Si (Fd-3m, no. 227), carbon replacing silicon at the Shockley partial of 90° character, Burgers vector 1/6⟨112⟩, line along ⟨110⟩, glide plane (111), core structure: glide set, with the double-period reconstruction, one defect per 15.4 Å of line by r²SCAN -> distance from C to its nearest atom (at the core, charge 0) 1.95 Å, Löwdin charge of C (at the core, charge 0) -0.81 e, distance of its best site from the core's centre (charge 0) 4.2 Å, excess Voronoi volume of its best site in the clean core (charge 0) -5.9 %
hydroxylated α-cristobalite SiO2(101) (single silanols, 4.9 OH/nm²), N atom (in C8H12HfNO2; bonded to 2 C and Hf) of the adsorbed product of the step O-Hf(C5H5)(NMe2)2* + HCOOH → O-Hf(C5H5)(NMe2)(O2CH)* + HNMe2 (earlier: HfCp(NMe2)3 binds at O-H and loses NMe2 as HNMe2), coverage 0.61 per nm² by r2SCAN ΔSCF on r2SCAN+rVV10 geometries (remark: not checked against measurements; the product may have lower forms) -> core-level N 1s binding-energy shift (relative to N bonded to 2 C and Hf in gaseous HfCp(NMe2)3) 0.19 eV, initial-state part of the N 1s shift (relative to N bonded to 2 C and Hf in gaseous HfCp(NMe2)3) 0.75 eV, final-state (screening) part of the N 1s shift (relative to N bonded to 2 C and Hf in gaseous HfCp(NMe2)3) -0.56 eV